formula, space group, system, method, remark, result
VNbO4, Pmma, -, PET-OMat-S (machine-learned potential), -, Voigt–Reuss–Hill shear modulus 24.58 GPa; E_VRH 67.85 GPa; ν_VRH 0.380; longitudinal wave velocity of the polycrystalline aggregate 6.497 km s⁻¹; polycrystalline shear wave velocity 2.856 km s⁻¹; Debye temperature from elastic constants 359.2 K
Mo3 Nb1 Ti2, "Amm2, orthorhombic", "(010) surface, film thickness 6.5 Å", HSE, -, density of states within about 0.2 eV of the Fermi energy 0.856 states/eV per atom
S6 Se4 Sn5, "P3m1, trigonal", "neutral v_S (site 5 of 6), relative to the pure elements, supercell of 45 atoms", rVV10, -, defect formation energy 1.2 eV
Al1 Ga1 In1 Sb3, "P2, monoclinic", "Ti_In, 1 out of 4", r2SCAN+D3(BJ), -, net magnetic moment of the simulation cell (spin only) 1 Bohr magnetons; highest spin magnetic moment among all atomic sites 0.944 Bohr magnetons
PuNTe, P4/nmm, "neutral Te vacancy, 24-atom cell, from the pure elements", SevenNet-l3i5 (machine-learned potential), doubtful: it includes the strain energy of another functional's geometry, defect formation energy 1.2 eV
Bi1 K1 O5 Sr2, "Immm, orthorhombic", -, MACE-MPA-0 (machine-learned potential), -, ΔHf -2.1 eV per atom
YZrPSe, R3m, -, r²SCAN, -, ΔHf -1.7 eV per atom
O4 Pd1 Ru1, "Cmmm, orthorhombic", "(010) surface, film thickness 9.5 Å", mBEEF, -, work function φ 6.7 eV